First-principles data

According to r2SCAN, calcium nickel phosphide (Ca2NiP) (Amm2) has a ρλ figure of merit along the worst transport axis of 32.3 ×10⁻¹⁶ Ω m² and a current spin polarization of 2 %.
At the r2SCAN level, Y2WMoSi2C (Cm) shows a bulk modulus B_0 of 150 GPa.
According to r²SCAN+rVV10, Sr6PS2Br3 (C2/m) has a Drude plasma frequency of 3.37 eV, a square root of the mean-square Fermi velocity of 6.11 ×10⁵ m/s, a bulk resistivity × electron mean free path of 27.4 ×10⁻¹⁶ Ω m², a plasma frequency along the direction where it is lowest of 3.17 eV, a maximum Drude plasma frequency of 3.50 eV and a ρ_0λ along the best axis of 26.0 ×10⁻¹⁶ Ω m².
According to r2SCAN, yttrium tantalum ruthenium silicide (Y2TaRuSi2) (P-4m2) has a Fermi-level DOS including spin-orbit effects of 0.55 per eV per atom and a SOC-corrected cohesive energy of 5.90 eV/atom.